First-principles data

According to DD-PBE0 on HSE06 geometries, the (V_N–H_i) defect complex in sinoite (disilicon dinitride oxide) (charge -1, spin 1/2, about C1 symmetry, nucleus: Si with 1 H at 1.54 Å, 1 O at 1.66 Å and 2 N at 1.78 to 1.81 Å, with the most spin) (remark: this charge is never the stable one) has a net unpaired spin inside the atomic Voronoi polyhedron of 0.252 electrons.

According to r²SCAN on HSE06 geometries, the (B_Si–B_Si) defect complex in 4H-carborundum (4H polytype, charge -1, spin 1/2, on the hexagonal site of Si and the hexagonal site of Si, about C1 symmetry, nucleus: C with 1 B at 1.66 Å and 3 Si at 1.89 to 1.92 Å, 3.17 Å from the atom with the most spin) has a net unpaired spin inside the atomic Voronoi polyhedron of 0.028 electrons.

At the RPBE + transition-state theory with r²SCAN vibrations level, the point defect V_Si in lutetium monosilicide (LuSi) (No. 63) (remark: the same calculation in r2SCAN missed its lab check on diffusion in compounds; a lower path may exist) shows a base-10 logarithm of the b-axis defect diffusivity in cm²/s at 300 °C of -33.8.

At the r²SCAN level, substitutional Cl at the O site in a-InGaZnO with In:Ga:Zn = 1:3:6 (mean over sites, Fermi level at the conduction band minimum, against ½Cl2 and ½O2) (remark: a learned potential made the glass; not checked against measurements; some of its traps are shallow in r2SCAN, and may ionise in a larger cell) shows a formation energy at charge -1 of 2.58 eV.